Computed values

1. HfZrN2 [P-6m2], -0.5% uniaxial strain along [1-100]: PET-OMAD-S (machine-learned potential) mean atomic volume 11.5 Å^3/atom
2. RuCo2NiSi8 [Cm]: r2SCAN mean atomic volume 13.2 Å^3/atom